With PBE0-D3(BJ)/SMD//B3LYP-D4, we obtain for aqueous Si-Si bond oxidation by H2O2 with added HCl in the Si(SiH3)(OH)2-SiH3 cluster used to model silicon (stepwise oxidation mechanism, with 3 additional explicit waters, etchant as a preformed complex at 1 M) (remark: this method missed its lab check; the change with temperature is unreliable) a base-10 logarithm of the per-bond Eyring rate in s⁻¹ at 80 °C and a pre-associated etchant concentration of 1 mol L⁻¹ of 0.5.